r2SCAN+rVV10 predicts that the etch step (*O)3Si(CH3) + H2O(g) → (*O)2Si(CH3)(OH) + *OH (H2O breaking the Si-O back bond) on amorphous SiO2 functionalized with Si-CH3 at 4.1 groups per nm² (at the Si that starts bonded to O at 1.61, O at 1.64, O at 1.66 and C at 1.84 Å, whose 1.66 Å bond breaks, 1.45 nm² cell) (remark: not checked against measurements; may include the release of crowding strain; one patch of a glass that a learned potential made; one site of one small amorphous model) has a ΔE (separated reactants → product) of -1.11 eV.